r2SCAN gives Al migration by the interstitial mechanism in GaP in F-43m (zinc-blende, charge +3) a migration barrier in all three dimensions of 1.18 eV. HSE06 predicts that C migration by the interstitial mechanism in Y2O3 in Ia-3 (bixbyite, charge +4) has a migration barrier in all three dimensions of 2.12 eV. HSE06 gives K_i diffusion in fluorite-type CaF2 (q = +1) a migration barrier in all three dimensions of 2.21 eV. HSE06 predicts that La_i diffusion in β-Si3N4 (q = +3) (remark: this method missed its lab check) has an energy barrier to migration along [0 0 1] of 0.31 eV. HSE06 gives F migration by the interstitial mechanism in CdTe in F-43m (zinc-blende, charge -1) a migration barrier in all three dimensions of 0.90 eV. RPA+ on HSE06's orbitals predicts that Cu_i diffusion in orthorhombic Si2N2O (q = 0, unpaired electrons: 1) (remark: The program warned of lost_moment; this method missed its lab check) has an energy barrier to migration along [0 0 1] of 0.27 eV. r2SCAN predicts that Pt-vacancy-assisted migration of Pt-site Zr in fcc Pt has a migration barrier in all three dimensions of 1.39 eV, a highest transition state energy for dopant hopping of 1.39 eV, an Arrhenius activation energy for diffusion of 2.00 eV, an energy required to form a vacancy of 0.58 eV and a binding energy between a solute atom and a vacancy (positive if favourable) of -0.03 eV. HSE06 on a learned potential's paths gives Mg vacancy hopping in MgCdTe2 in R3m (ion charge: 2, path: the easiest) a migration barrier of 0.82 eV. r²SCAN on a learned potential's paths gives Ca vacancy hopping in lime (CaO) (ion charge: 2, path: the easiest) a migration barrier of 2.00 eV. HSE06 predicts that Ta migration by the interstitial mechanism in HfO2 (monoclinic, charge +5) (remark: r2SCAN's value in the smaller cell, where this and the later corrections are taken, differs from the larger cell's by 0.25 eV; this method missed its lab check) has an energy barrier to migration along [1 0 1] of 2.36 eV. r2SCAN gives Br_i diffusion in rhombohedral LaAlO3 (q = -1) a migration barrier in all three dimensions of 1.41 eV. RPA+ on HSE06's orbitals predicts that Be_i diffusion in 3C-SiC (q = +2) (remark: this method missed its lab check) has a migration energy for three-dimensional diffusion of 2.62 eV. r²SCAN on a learned potential's paths predicts that O migration by the vacancy mechanism in infinite-layer SrCuO2 in P4/mmm (path: the easiest) has a migration barrier of 0.97 eV. RPA+ on r²SCAN's orbitals predicts that S-vacancy-assisted migration of S-site N in bulk 2H-MoS2 (q = +1) (remark: In r2SCAN, at the highest saddle, a mostly empty level lies below the host's valence edge, so the defect may not quite hold this charge there; r2SCAN's gap at that k-point is only 0.43 eV in one structure, and the RPA is unsure at small gaps; this method missed its lab check) has an activation energy for migration in the (0 0 1) plane of 3.14 eV. HSE06 predicts that O-vacancy-assisted migration of O-site N in bixbyite In2O3 (q = +1) has a migration barrier in all three dimensions of 1.60 eV and a highest transition state energy for dopant hopping of 1.48 eV. r2SCAN predicts that Pt_i diffusion in monoclinic ZrO2 (q = 0) (remark: The lowest form's or the saddle's largest moves, in the smaller cell and then in HSE06, add up to over 0.8 Å, so HSE06's value is less sure) has a (1 0 0) in-plane migration barrier of 2.39 eV and an Em (3D, upper bound) of 2.92 eV.